First-principles data

RPBE//rev-vdW-DF2 gives the elementary step IrF<sub>2</sub>* + H* → IrF* + HF* on Ir(100) (remark: this method puts whole depositions too far uphill) an energy of reaction with all species adsorbed separately of -0.40 eV. r2SCAN+rVV10//rev-vdW-DF2 gives the elementary step CH<sub>2</sub>C(O)CHC(CH)O* + O* → CH<sub>2</sub>C(O)CHC(C)O* + OH* on Rh(100) (remark: not checked against measurements) an energy of reaction with all species adsorbed separately of -0.01 eV.